Experimentally, W on SiO2 (amorphous) has a Schottky barrier for electrons of 3.6 eV (film, 300 K, photoelectric threshold, metal into oxide, internal photoemission). α-cristobalite-type SiO<sub>2</sub>(001) with a W(110) overlayer was studied in r2SCAN+rVV10 with HSE06 band edges, where its n-type SBH equals 3.19 eV.
Within r2SCAN+rVV10 with HSE06 band edges, orthorhombic MgSiN<sub>2</sub>(100) contacted by fcc Al(111) (remark: this method failed a lab check: a barrier's change between two metals on one substrate) is found to have an n-type SBH of 2.69 eV and a p-type SBH of 2.89 eV.
monolayer MoTe2 on RuAl(110) was studied in r2SCAN+rVV10 with HSE06 band edges (remark: this method failed a lab check: a barrier's change between two contacts, against spectra), where its n-type SBH equals 0.659 eV and its p-type SBH equals 0.717 eV.
Within r2SCAN+rVV10 with HSE06 band edges, rhombohedral LaAlO<sub>3</sub>(10-14) contacted by rutile RuO<sub>2</sub>(100) (remark: this method failed a lab check: a barrier's change between two metals on one substrate) is found to have an n-type SBH of 2.77 eV and a p-type SBH of 2.48 eV.